IrAsTe [Pmn21], neutral As vacancy, cell size N_atoms = 24 / optB88-vdW (remark: doubtful) / net spin moment of the cell 0.000 μB / largest spin moment on one atom 0.000 μB
SiO2 [C2/m], Li on the Si site (site 1 of 2), sublattice concentration 1/12 / DFT-LDA / net spin moment of the cell 1 μB / largest spin moment on one atom 0.235 μB
K2LiGaF6 (potassium lithium gallium fluoride) [Fm-3m], Sr on the K site, sublattice concentration 1/6 / r²SCAN / net spin moment of the cell 1 μB / largest spin moment on one atom 0.323 μB
AgCNS [Pnnm], Se substituting for N, 25% Se / MS-B86bl / net spin moment of the cell 1 μB / largest spin moment on one atom 0.351 μB
RbInMo2O8 (rubidium indium molybdenum oxide) [P-3m1], F on the O site (1-fold site), sublattice concentration 1/24 / GGA-PBEsol / net spin moment of the cell 1 μB
karrooite (MgTi2O5) [Cmcm], Ag substituting for Mg, 1 in 6 / GGA-PBEsol / net spin moment of the cell 1 μB / largest spin moment on one atom 0.430 μB
wurtzite MgTe, Cl on the Te site, sublattice concentration 1/18 / GGA-PBEsol (remark: doubtful) / net spin moment of the cell 0.249 μB / largest spin moment on one atom 0.006 μB
LuVO4 (lutetium vanadium oxide) [Cmcm], Ti on the vanadium site, sublattice concentration 1/6 / r2SCAN+D3(BJ)-ATM / net spin moment of the cell 1 μB / largest spin moment on one atom 0.277 μB
In4P2AsSb [P-4m2], Ge on the Sb site, sublattice concentration 1/4 / GGA-PBEsol (remark: doubtful) / net spin moment of the cell 0.259 μB / largest spin moment on one atom 0.065 μB
NiCdF6 [R-3], neutral Ni interstitial, 32-atom cell / DFT-LDA / net spin moment of the cell 4 μB / largest spin moment on one atom 1.549 μB
GaTaO4 (gallium tantalum oxide) [Pnc2], neutral Ga-on-Ta antisite, cell size N_atoms = 24 / GGA-PBEsol / net spin moment of the cell 2 μB / largest spin moment on one atom 0.375 μB
Cr3GaHfSe8 (chromium gallium hafnium selenide) [R3m], neutral Se vacancy (next to 3 Cr), cell size N_atoms = 26 / r2SCAN+rVV10 (remark: doubtful: the moment doesn't fit the electron count, so bands are partly filled on this k-mesh) / net spin moment of the cell 19.86 μB / largest spin moment on one atom 3.422 μB
Sr4OCl6 [P63mc], neutral Cl vacancy (4-fold site), cell size N_atoms = 44 / GGA-PBEsol / net spin moment of the cell 1 μB / largest spin moment on one atom 0.024 μB
Cs2TlTiCl6 (cesium thallium titanium chloride) [R-3], Se on the Cl site, sublattice concentration 1/18 / TASK / net spin moment of the cell 2 μB / largest spin moment on one atom 0.973 μB
MgZn2O3 (magnesium zinc oxide) [Amm2], Fe on the Zn site (site 3 of 4), sublattice concentration 1/8 / MS0 / net spin moment of the cell 4.063 μB / largest spin moment on one atom 3.616 μB
BaLa2RuO6 (barium lanthanum ruthenium oxide) [R-3], Lu on the La site, sublattice concentration 1/8 / r²SCAN / net spin moment of the cell 8 μB / largest spin moment on one atom 1.549 μB